First-principles data

According to r²SCAN+rVV10, Ba2LaInTe4 (P2/m) has an electron density of states mass of 0.67 m_e, an effective density of conduction states at 300 K of 1.4e+19 per cm³, a distance to the next conduction band of 1.19 eV, a hole mass of 0.43 m_e, a hole density of states mass of 0.44 m_e and an effective density of valence states at 300 K of 7.3e+18 per cm³.
According to r²SCAN+rVV10, C16H11F3O (No. 2) has an electron density of states mass of 8.9 m_e, an effective density of conduction states at 300 K of 6.7e+20 per cm³, a distance to the next conduction band of 0.20 eV, a hole mass of 35 m_e, a hole density of states mass of 14 m_e and an effective density of valence states at 300 K of 1.3e+21 per cm³.
According to r²SCAN+rVV10, Cl7 N1 P1 Ta1 (No. 14) has an electron density of states mass of 17 m_e, an effective density of conduction states at 300 K of 1.7e+21 per cm³, a distance to the next conduction band of 0.00 eV, a hole mass of 9.4 m_e, a hole density of states mass of 8.5 m_e and an effective density of valence states at 300 K of 6.2e+20 per cm³.
At the r²SCAN+rVV10 level, C12H10N4O6 (No. 15) shows an electron density of states mass of 5.8 m_e, an effective density of conduction states at 300 K of 3.5e+20 per cm³, a distance to the next conduction band of 0.00 eV, a hole mass of 18 m_e, a hole density of states mass of 14 m_e and an effective density of valence states at 300 K of 1.3e+21 per cm³.
At the r2SCAN level, K2 O10 Si3 Sr3 (No. 15) shows an electron density of states mass of 0.45 m_e, an effective density of conduction states at 300 K of 7.5e+18 per cm³, a distance to the next conduction band of 1.25 eV, a hole mass of 4.5 m_e, a hole density of states mass of 4.8 m_e and an effective density of valence states at 300 K of 2.6e+20 per cm³.
According to r2SCAN, As1 F3 Ga1 H2 O4 Rb1 (No. 15) has an electron density of states mass of 0.55 m_e, an effective density of conduction states at 300 K of 1e+19 per cm³, a distance to the next conduction band of 1.66 eV, a hole mass of 14 m_e, a hole density of states mass of 14 m_e and an effective density of valence states at 300 K of 1.3e+21 per cm³.
At the r²SCAN+rVV10 level, Cl5 Ge1 Rb1 Sr1 (No. 15) shows an electron density of states mass of 3.4 m_e, an effective density of conduction states at 300 K of 1.6e+20 per cm³, a distance to the next conduction band of 0.04 eV, a hole mass of 3.0 m_e, a hole density of states mass of 9.3 m_e and an effective density of valence states at 300 K of 7.2e+20 per cm³.
According to r2SCAN, As1 Li1 Na2 S4 (No. 121) has an electron density of states mass of 0.66 m_e, an effective density of conduction states at 300 K of 1.4e+19 per cm³, a distance to the next conduction band of 2.33 eV, a hole mass of 1.5 m_e, a hole density of states mass of 2.6 m_e and an effective density of valence states at 300 K of 1e+20 per cm³.
At the r²SCAN+U level, pseudobrookite Fe2TiO5 shows an electron density of states mass of 14 m_e, an effective density of conduction states at 300 K of 1.3e+21 per cm³, a distance to the next conduction band of its spin of 0.00 eV, a hole mass of 2.8 m_e, a hole density of states mass of 4.3 m_e and an effective density of valence states at 300 K of 2.2e+20 per cm³.
According to r2SCAN, Ba1 F6 Ir1 (No. 166) has an electron density of states mass of 10 m_e, an effective density of conduction states at 300 K of 8.1e+20 per cm³, a distance to the next conduction band of its spin of 2.76 eV, a distance to the conduction bottom of the other spin of 2.48 eV, a hole mass of 14 m_e and a hole density of states mass of 8.5 m_e.
At the r²SCAN+U level, Hg1 Ni1 O2 (No. 166) shows an electron density of states mass of 0.62 m_e, an effective density of conduction states at 300 K of 1.2e+19 per cm³, a distance to the next conduction band of its spin of 0.22 eV, a hole mass of 2.6 m_e, a hole density of states mass of 3.9 m_e and an effective density of valence states at 300 K of 2e+20 per cm³.
According to r²SCAN+rVV10, Br9 Ca2 Cd1 Cs3 (No. 164) has an electron density of states mass of 0.51 m_e, an effective density of conduction states at 300 K of 9.3e+18 per cm³, a distance to the next conduction band of 1.45 eV, a hole mass of 1.8 m_e, a hole density of states mass of 6.8 m_e and an effective density of valence states at 300 K of 4.5e+20 per cm³.
According to r²SCAN+rVV10, C14H17N5O (P-1) has an electron density of states mass of 10 m_e, an effective density of conduction states at 300 K of 7.9e+20 per cm³, a distance to the next conduction band of 0.05 eV, a hole mass of 9.1 m_e, a hole density of states mass of 7.9 m_e and an effective density of valence states at 300 K of 5.6e+20 per cm³.
According to r2SCAN, Ag2 O7 V2 (No. 12) has an electron density of states mass of 3.1 m_e, an effective density of conduction states at 300 K of 1.4e+20 per cm³, a distance to the next conduction band of its spin of 2.16 eV, a hole mass of 3.6 m_e, a hole density of states mass of 8.5 m_e and an effective density of valence states at 300 K of 6.3e+20 per cm³.
At the r²SCAN+rVV10 level, Np1 Rb2 Sr1 Te4 (No. 10) shows an electron density of states mass of 6.9 m_e, an effective density of conduction states at 300 K of 4.6e+20 per cm³, a distance to the next conduction band of its spin of 0.00 eV, a hole mass of 1.1 m_e, a hole density of states mass of 1.9 m_e and an effective density of valence states at 300 K of 6.5e+19 per cm³.
According to r2SCAN, Cm(OH)2F (No. 11) has an electron density of states mass of 0.54 m_e, an effective density of conduction states at 300 K of 1e+19 per cm³, a distance to the next conduction band of its spin of 0.65 eV, a hole mass of 12 m_e, a hole density of states mass of 12 m_e and an effective density of valence states at 300 K of 1e+21 per cm³.
At the r2SCAN level, F4 Ir1 O2 Rb2 (No. 12) shows an electron density of states mass of 19 m_e, an effective density of conduction states at 300 K of 2e+21 per cm³, a distance to the next conduction band of its spin of 0.27 eV, a hole density of states mass of 20 m_e, an effective density of valence states at 300 K of 2.2e+21 per cm³ and a distance to the next valence band of its spin of 1.05 eV.
According to r2SCAN, Li3SmBi2S6 (C2/m) has an electron density of states mass of 1.1 m_e, an effective density of conduction states at 300 K of 3e+19 per cm³, a distance to the next conduction band of 0.55 eV, a hole mass of 0.51 m_e, a hole density of states mass of 0.70 m_e and an effective density of valence states at 300 K of 1.5e+19 per cm³.
At the r²SCAN+U level, paramontroseite VO2 shows an electron density of states mass of 2.9 m_e, an effective density of conduction states at 300 K of 1.2e+20 per cm³, a distance to the next conduction band of its spin of 0.00 eV, a distance to the conduction bottom of the other spin of 0.83 eV, a hole mass of 2.7 m_e and a hole density of states mass of 7.7 m_e.
According to r²SCAN+rVV10, Ga2 Sn1 Te4 (No. 66) has an electron density of states mass of 0.41 m_e, an effective density of conduction states at 300 K of 6.5e+18 per cm³, a distance to the next conduction band of 0.37 eV, a hole mass of 0.58 m_e, a hole density of states mass of 1.2 m_e and an effective density of valence states at 300 K of 3.1e+19 per cm³.
At the r2SCAN level, Ba5(BO3)3F (Pnma) shows an electron density of states mass of 0.60 m_e, an effective density of conduction states at 300 K of 1.2e+19 per cm³, a distance to the next conduction band of 0.29 eV, a hole mass of 6.5 m_e, a hole density of states mass of 6.2 m_e and an effective density of valence states at 300 K of 3.9e+20 per cm³.
According to r2SCAN, Al3 B1 C1 (No. 194) has an electron density of states mass of 0.67 m_e, an effective density of conduction states at 300 K of 1.4e+19 per cm³, a distance to the next conduction band of 0.28 eV, a hole mass of 0.57 m_e, a hole density of states mass of 1.3 m_e and an effective density of valence states at 300 K of 3.8e+19 per cm³.
According to r²SCAN+U+rVV10, ordered Rb0.5Li0.5FeCl3 (No. 1) has an electron density of states mass of 12 m_e, an effective density of conduction states at 300 K of 1e+21 per cm³, a distance to the next conduction band of its spin of 0.16 eV, a distance to the conduction bottom of the other spin of 0.18 eV, a hole mass of 11 m_e and a hole density of states mass of 7.7 m_e.
According to r2SCAN, Cs1 F10 La3 (No. 225) has an electron density of states mass of 3.9 m_e, an effective density of conduction states at 300 K of 2e+20 per cm³, a distance to the next conduction band of 0.19 eV, a hole mass of 8.0 m_e, a hole density of states mass of 13 m_e and an effective density of valence states at 300 K of 1.2e+21 per cm³.
At the r²SCAN+rVV10 level, C13H11FO4 (No. 2) shows an electron density of states mass of 7.1 m_e, an effective density of conduction states at 300 K of 4.7e+20 per cm³, a distance to the next conduction band of 0.04 eV, a hole mass of 47 m_e, a hole density of states mass of 20 m_e and an effective density of valence states at 300 K of 2.3e+21 per cm³.
At the r²SCAN+rVV10 level, Cl3 Na1 Pb1 (No. 63) shows an electron density of states mass of 0.82 m_e, an effective density of conduction states at 300 K of 1.8e+19 per cm³, a distance to the next conduction band of 0.22 eV, a hole mass of 1.0 m_e, a hole density of states mass of 1.5 m_e and an effective density of valence states at 300 K of 4.6e+19 per cm³.
At the r²SCAN+rVV10 level, ordered K0.5Na0.5BiCl4 (No. 10) shows an electron density of states mass of 2.2 m_e, an effective density of conduction states at 300 K of 8.1e+19 per cm³, a distance to the next conduction band of 1.45 eV, a hole mass of 1.6 m_e, a hole density of states mass of 2.4 m_e and an effective density of valence states at 300 K of 9.2e+19 per cm³.
According to r2SCAN, Ag1 F6 Mg1 Sr1 (No. 102) has an electron density of states mass of 19 m_e, an effective density of conduction states at 300 K of 2.1e+21 per cm³, a distance to the next conduction band of its spin of 0.00 eV, a hole density of states mass of 36 m_e, an effective density of valence states at 300 K of 5.5e+21 per cm³ and a distance to the next valence band of its spin of 0.00 eV.
At the r²SCAN+rVV10 level, Ag2 Hf1 K2 S4 (No. 21) shows an electron density of states mass of 0.41 m_e, an effective density of conduction states at 300 K of 6.5e+18 per cm³, a distance to the next conduction band of 0.83 eV, a hole mass of 0.91 m_e, a hole density of states mass of 2.5 m_e and an effective density of valence states at 300 K of 9.8e+19 per cm³.
According to r2SCAN, In2 S7 Sn3 (No. 11) has an electron density of states mass of 1.5 m_e, an effective density of conduction states at 300 K of 4.4e+19 per cm³, a distance to the next conduction band of 0.00 eV, a hole mass of 0.94 m_e, a hole density of states mass of 1.4 m_e and an effective density of valence states at 300 K of 4.1e+19 per cm³.
According to r²SCAN+U+rVV10, (H3O)FeMo2O8·2H2O (No. 1) has an electron density of states mass of 26 m_e, an effective density of conduction states at 300 K of 3.4e+21 per cm³, a distance to the next conduction band of its spin of 0.04 eV, a hole mass of 14 m_e, a hole density of states mass of 7.9 m_e and an effective density of valence states at 300 K of 5.5e+20 per cm³.
At the r²SCAN+rVV10 level, Tl3IF2 (P21/m) shows an electron density of states mass of 0.88 m_e, an effective density of conduction states at 300 K of 2.1e+19 per cm³, a distance to the next conduction band of 0.18 eV, a hole mass of 0.84 m_e, a hole density of states mass of 1.1 m_e and an effective density of valence states at 300 K of 2.9e+19 per cm³.